When Nb2B [P-3m1] is calculated with DFT (PBEsol), the crystal density is 7.592 g/cm^3, the average distance from each atom to its closest neighbor is 2.243 Å, the a-axis length is 3.157 Å, the c-axis lattice parameter is 4.981 Å and the average of the 6 shortest interatomic distances from the B site is 2.243 Å.
We ran DFT (PBEsol) on tetragonal CNNb2Zr2 [P4mm] and found that its crystal density is 7.396 g/cm^3, its average distance from each atom to its closest neighbor is 2.199 Å, its a-axis length is 3.121 Å, its c-axis lattice parameter is 9.090 Å and its mean radius of the first coordination shell around the zirconium site is 2.265 Å.
We ran DFT (PBEsol) on tetragonal Cl6HgPb2 [I4/mmm] and found that its crystal density is 5.715 g/cm^3, its average distance from each atom to its closest neighbor is 2.718 Å, its a-axis length is 5.345 Å, its c-axis lattice parameter is 16.84 Å and its mean radius of the first coordination shell around the chlorine site is 2.971 Å.
We ran DFT (PBEsol) on orthorhombic Ag3Mg5 [Amm2] and found that its crystal density is 4.891 g/cm^3, its average distance from each atom to its closest neighbor is 2.816 Å, its a-axis length is 3.480 Å, its lattice parameter b is 6.655 Å, its c-axis lattice parameter is 13.05 Å and its average of the 12 shortest interatomic distances from the Mg site is 3.063 Å.
When hexagonal NbNiS4 [P-6m2] is calculated with PBE+D3(BJ), the crystal density is 4.411 g/cm^3, the average distance from each atom to its closest neighbor is 2.358 Å, the a-axis length is 3.362 Å, the c-axis lattice parameter is 10.76 Å and the average of the 6 shortest interatomic distances from the Ni site is 2.241 Å.
We ran DFT (PBEsol) on Sn4S2SeTe [Pmmm] and found that its crystal density is 5.896 g/cm^3, its average distance from each atom to its closest neighbor is 2.940 Å, its a-axis length is 4.196 Å, its lattice parameter b is 5.960 Å, its c-axis lattice parameter is 8.395 Å and its average of the 6 shortest interatomic distances from the Sn site is 2.972 Å.
When rhombohedral Al2AsIn2N5 [R3m] is calculated with DFT (PBEsol), the crystal density is 5.462 g/cm^3, the average distance from each atom to its closest neighbor is 1.976 Å, the a-axis length is 3.400 Å, the c-axis lattice parameter is 39.03 Å and the average of the 4 shortest interatomic distances from the As site is 1.957 Å.
We ran DFT (PBE) on orthorhombic Al2InN3 [Immm] and found that its crystal density is 5.786 g/cm^3, its average distance from each atom to its closest neighbor is 2.059 Å, its a-axis length is 3.018 Å, its lattice parameter b is 4.371 Å, its c-axis lattice parameter is 9.174 Å and its average of the 6 shortest interatomic distances from the Al site is 2.121 Å.
We ran DFT (PBEsol) on monoclinic Al3InO6 [Cm] and found that its crystal density is 4.575 g/cm^3, its average distance from each atom to its closest neighbor is 1.823 Å, its a-axis length is 12.24 Å, its lattice parameter b is 3.047 Å, its c-axis lattice parameter is 5.825 Å and its ∠(a, c) of the conventional cell is 103.0 degrees.
When hexagonal MoSe4W [P-6m2] is calculated with rev-vdW-DF2, the crystal density is 8.011 g/cm^3, the average distance from each atom to its closest neighbor is 2.543 Å, the a-axis length is 3.303 Å, the c-axis lattice parameter is 13.07 Å and the average of the 3 shortest interatomic distances from the Se site is 2.543 Å.
When monoclinic NbSe5Ta [Cm] is calculated with DFT (PBEsol), the crystal density is 5.613 g/cm^3, the average distance from each atom to its closest neighbor is 2.405 Å, the a-axis length is 15.17 Å, the lattice parameter b is 4.997 Å, the c-axis lattice parameter is 5.219 Å and the ∠(a, c) of the conventional cell is 90.36 degrees.
When tetragonal Ag2NaPS4 [P-42c] is calculated with DFT-LDA, the crystal density is 3.925 g/cm^3, the average distance from each atom to its closest neighbor is 2.233 Å, the a-axis length is 5.436 Å and the c-axis lattice parameter is 11.40 Å.
When Ge2SSe [P21/m] is calculated with rev-vdW-DF2, the crystal density is 4.768 g/cm^3 and the average distance from each atom to its closest neighbor is 2.493 Å.
We ran DFT (PBE) on MnCoPdFe [P4mm] and found that its crystal density is 8.749 g/cm^3, its average distance from each atom to its closest neighbor is 2.513 Å, its a-axis length is 2.906 Å, its c-axis lattice parameter is 6.207 Å and its average of the 12 shortest interatomic distances from the Fe site is 2.632 Å.
When CSiO4 [F-43m] is calculated with r2SCAN meta-GGA, the crystal density is 2.173 g/cm^3, the average distance from each atom to its closest neighbor is 1.403 Å, the a-axis length is 6.827 Å and the average of the 4 shortest interatomic distances from the C site is 1.365 Å.
When InF3 [R-3c] is calculated with DFT (PBEsol), the crystal density is 4.750 g/cm^3, the average distance from each atom to its closest neighbor is 2.084 Å and the average of the 6 shortest interatomic distances from the In site is 2.084 Å. In experiments on InF3 (R-3c), the density is 4.39 g/cm³ (hexagonal, 298 K).